DFT results

PET-OMAD-S (machine-learned potential) gives AsGa<sub>2</sub>AlN<sub>4</sub> in P-4m2, tetragonal a lowest optical phonon at the zone centre (negative if imaginary) of -170.3 cm⁻¹.
PET-OMAD-S (machine-learned potential) predicts that W<sub>2</sub>Mg<sub>3</sub> in Fmmm, orthorhombic has a lowest optical phonon at the zone centre (negative if imaginary) of 36.43 cm⁻¹.
rev-vdW-DF2 predicts that Ba3SeTe2 in P-6m2 has a lowest optical phonon at the zone centre (negative if imaginary) of 43.19 cm⁻¹.
DFT-PBEsol predicts that LaCuOS (lanthanum copper oxysulfide) in P4/nmm, tetragonal has a lowest optical phonon at the zone centre (negative if imaginary) of 69.58 cm⁻¹.
MACE-MPA-0 (machine-learned potential) gives In2O in Pn-3m a lowest optical phonon at the zone centre (negative if imaginary) of -90.90 cm⁻¹.
DFT-PBEsol gives dhcp Al in P63/mmc a lowest optical phonon at the zone centre (negative if imaginary) of 84.83 cm⁻¹.
DFT-r2SCAN predicts that GeSiO<sub>4</sub> in Cmmm, orthorhombic (+1.5% shear strain between [001] and [010]) has a lowest optical phonon at the zone centre (negative if imaginary) of 194.9 cm⁻¹, a mean electronic relative permittivity of 3.609 and a long-wavelength refractive index (mean over directions) of 1.900.
MACE-MPA-0 (machine-learned potential) predicts that TaPtGe in P4/nmm, tetragonal has a lowest optical phonon at the zone centre (negative if imaginary) of 40.39 cm⁻¹.
MACE-MPA-0 (machine-learned potential) gives SnSiN<sub>2</sub>O in Cc, monoclinic a lowest optical phonon at the zone centre (negative if imaginary) of 99.44 cm⁻¹.
DFT-r2SCAN predicts that BaH2 in Fm-3m has a lowest optical phonon at the zone centre (negative if imaginary) of 536.8 cm⁻¹.
SevenNet-l3i5 (machine-learned potential) gives Zr<sub>3</sub>HfS<sub>8</sub> in P-4m2, tetragonal a lowest optical phonon at the zone centre (negative if imaginary) of -35.78 cm⁻¹.
PET-OMAD-S (machine-learned potential) predicts that TlAlPAs in R3m has a lowest optical phonon at the zone centre (negative if imaginary) of 45.94 cm⁻¹.
DFT-PBE gives SrCaSn<sub>2</sub>O<sub>6</sub> in P4/mmm, tetragonal a lowest optical phonon at the zone centre (negative if imaginary) of -125.4 cm⁻¹.
rev-vdW-DF2 gives CdSnO2 in P4mm a lowest optical phonon at the zone centre (negative if imaginary) of 111.6 cm⁻¹.
PET-MAD-S 1.6 (machine-learned potential) predicts that W2Mo in P-3m1 (+1.5% biaxial strain in the (0001) plane, other dimensions held) has a lowest optical phonon at the zone centre (negative if imaginary) of 153.1 cm⁻¹.
SevenNet-0 (machine-learned potential) gives In<sub>3</sub>Ga<sub>2</sub>P<sub>3</sub>As<sub>2</sub> in R3m, rhombohedral (at 3 GPa) a lowest optical phonon at the zone centre (negative if imaginary) of 34.15 cm⁻¹.
DFT-PBEsol gives Ag2Hg in P6/mmm a lowest optical phonon at the zone centre (negative if imaginary) of -53.50 cm⁻¹.
DFT-PBEsol predicts that the magnesium copper oxide MgCuO2 in P-6m2, hexagonal has a lowest optical phonon at the zone centre (negative if imaginary) of 209.1 cm⁻¹.
DFT (LDA) gives In2PBr in R3m a lowest optical phonon at the zone centre (negative if imaginary) of 25.41 cm⁻¹.
DFT-PBEsol gives Al<sub>2</sub>PSb in P3m1, trigonal (-2% uniaxial strain along [11-20]) a lowest optical phonon at the zone centre (negative if imaginary) of 58.95 cm⁻¹.
DFT-PBE predicts that chalcopyrite ZnSiAs2 in I-42d has a lowest optical phonon at the zone centre (negative if imaginary) of 73.22 cm⁻¹.
DFT (LDA) predicts that Li<sub>2</sub>InPb in Fm-3m, cubic has a lowest optical phonon at the zone centre (negative if imaginary) of 74.84 cm⁻¹.
RPBE+U predicts that CdZnSSe in P3m1 has a lowest optical phonon at the zone centre (negative if imaginary) of 47.88 cm⁻¹.
DFT-PBEsol gives Heusler LaCu<sub>2</sub>In (-3% uniaxial strain along [111]) a lowest optical phonon at the zone centre (negative if imaginary) of 81.54 cm⁻¹.